Task: estimate the PET-OMat-S (machine-learned potential) result for a neutral vacancy on the N sublattice (V_{N}) (site 3 of 6) in ScIn3Ga2N6 in No. 156 (36-atom cell, from the pure elements).
Answer: ΔE_f 1.15 eV

Q: What does SCAN give for a neutral Te vacancy (site 1 of 9) in BiSb5Te9 in P3m1 (45-atom cell, from the pure elements) (remark: doubtful: it includes the strain energy of another functional's geometry)?
A: The ΔE_f is 1.42 eV.